{"formula": "2H-tungsten diselenide", "case": "Fe_i, Δμi = 0 for all elements, relative to the elemental phases", "xc": "r2SCAN+rVV10 with HSE06 band edges", "remark": "a lower state may be missing; not checked against measurements", "formation energy with Fermi level in mid gap [eV]": 2.49, "most stable charge with Fermi level in mid gap [e]": 1}
{"formula": "3R-MoS2", "sg": "R3m", "case": "As on S's site, on the 3a site with 3 Mo neighbours at a mean 2.40 Å, with the pure elements as reservoirs", "xc": "rev-vdW-DF2 with HSE06 band edges", "remark": "not checked against measurements", "formation energy with Fermi level in mid gap [eV]": 1.27, "most stable charge with Fermi level in mid gap [e]": -1}
{"formula": "zincblende gallium arsenide", "sg": "F-43m, No. 216", "case": "H_i, Δμi = 0 for all elements, relative to the elemental phases", "xc": "r2SCAN with HSE06 band edges", "remark": "not checked against measurements", "formation energy with Fermi level in mid gap [eV]": 1.43, "most stable charge with Fermi level in mid gap [e]": 1}
{"formula": "trigonal yttrium oxyfluoride", "case": "Ta_Y, Δμi = 0 for all elements, relative to the elemental phases", "xc": "rev-vdW-DF2 with HSE06 band edges", "remark": "not checked against measurements", "formation energy with Fermi level in mid gap [eV]": 3.28, "most stable charge with Fermi level in mid gap [e]": 2}
{"formula": "PZT 50/50", "sg": "R3m, No. 160", "case": "Mo_Pb, substitutional 3a site bonded to 9 O, mean bond length at the site 2.77 Å, atoms exchanged with the pure elemental phases", "xc": "HSE06", "remark": "a lower state may be missing; a hybrid suits this metal reservoir poorly; not checked against measurements", "formation energy with Fermi level in mid gap [eV]": 0.13, "most stable charge with Fermi level in mid gap [e]": 3, "formation energy with Fermi level at valence band top (charge +4) [eV]": -7.47, "formation energy with Fermi level at valence band top (charge +3) [eV]": -5.76, "formation energy with Fermi level at valence band top (charge +1) [eV]": -1.21, "formation energy with Fermi level at valence band top (charge -1) [eV]": 4.69}
{"formula": "antiferroelectric lead zirconate", "case": "Ba_Pb, 4h position coordinated to 8 O (mean distance 2.73 Å), μi referenced to the elemental phases", "xc": "r2SCAN with HSE06 band edges", "remark": "not checked against measurements", "formation energy with Fermi level in mid gap [eV]": -4.30, "most stable charge with Fermi level in mid gap [e]": 0.00}
{"formula": "B-tantalum pentoxide", "case": "As_Ta, Δμi = 0 for all elements, relative to the elemental phases", "xc": "rev-vdW-DF2 with HSE06 band edges", "remark": "not checked against measurements", "formation energy with Fermi level in mid gap [eV]": 6.88, "most stable charge with Fermi level in mid gap [e]": 0.00}
{"formula": "aluminum antimonide", "sg": "F-43m, No. 216", "case": "Cr_Al, Δμi = 0 for all elements, relative to the elemental phases", "xc": "r2SCAN+rVV10 with HSE06 band edges", "remark": "not checked against measurements", "formation energy with Fermi level in mid gap [eV]": 1.76, "most stable charge with Fermi level in mid gap [e]": -1}
{"formula": "beta-gallium oxide", "case": "H_i, Δμi = 0 for all elements, relative to the elemental phases", "xc": "r2SCAN with HSE06 band edges", "remark": "a lower state may be missing; not checked against measurements", "formation energy with Fermi level in mid gap [eV]": -0.83, "most stable charge with Fermi level in mid gap [e]": 1}
{"formula": "zirconia", "sg": "Pca21, No. 29", "case": "H_O, Wyckoff 4a site with 3 Zr + 1 O neighbours, mean distance 2.23 Å, chemical potentials set to the elemental phases", "xc": "r2SCAN with HSE06 band edges", "remark": "not checked against measurements", "formation energy with Fermi level in mid gap [eV]": 3.87, "most stable charge with Fermi level in mid gap [e]": 1}
{"formula": "sellaite (magnesium fluoride)", "case": "Cl_i, Δμi = 0 for all elements, relative to the elemental phases", "xc": "HSE06", "remark": "a lower state may be missing; not checked against measurements", "formation energy with Fermi level in mid gap [eV]": 3.65, "most stable charge with Fermi level in mid gap [e]": -1, "formation energy with Fermi level at valence band top (charge +1) [eV]": 1.69, "formation energy with Fermi level at valence band top (charge -1) [eV]": 8.39}
{"formula": "indium gallium zinc oxide", "sg": "R3m, No. 160", "case": "Ar_i, Δμi = 0 for all elements, relative to the elemental phases", "xc": "HSE06", "remark": "a lower state may be missing; not checked against measurements", "formation energy with Fermi level in mid gap [eV]": 5.40, "most stable charge with Fermi level in mid gap [e]": 2, "formation energy with Fermi level at valence band top (charge +2) [eV]": 2.36, "formation energy with Fermi level at valence band top (charge 0) [eV]": 6.39}
{"formula": "In3AlAs4", "sg": "P-43m", "case": "interstitial C, an ordered alloy, with the pure elements as reservoirs", "xc": "r2SCAN+rVV10 with HSE06 band edges", "remark": "a lower state may be missing; not checked against measurements", "formation energy with Fermi level in mid gap [eV]": 4.41, "most stable charge with Fermi level in mid gap [e]": 1}
{"formula": "h-BN", "sg": "P63/mmc", "case": "P on B's site, with the pure elements as reservoirs", "xc": "r2SCAN+rVV10 with HSE06 band edges", "remark": "not checked against measurements", "formation energy with Fermi level in mid gap [eV]": 3.74, "most stable charge with Fermi level in mid gap [e]": 0.00}
{"formula": "zincblende GeSi", "sg": "F-43m, No. 216", "case": "Br_Ge, Δμi = 0 for all elements, relative to the elemental phases", "xc": "rev-vdW-DF2 with HSE06 band edges", "remark": "a lower state may be missing; not checked against measurements", "formation energy with Fermi level in mid gap [eV]": 3.01, "most stable charge with Fermi level in mid gap [e]": 1}
{"formula": "diamond cubic silicon", "case": "Co_Si, Δμi = 0 for all elements, relative to the elemental phases", "xc": "r2SCAN with HSE06 band edges", "remark": "not checked against measurements", "formation energy with Fermi level in mid gap [eV]": 1.97, "most stable charge with Fermi level in mid gap [e]": 0.00}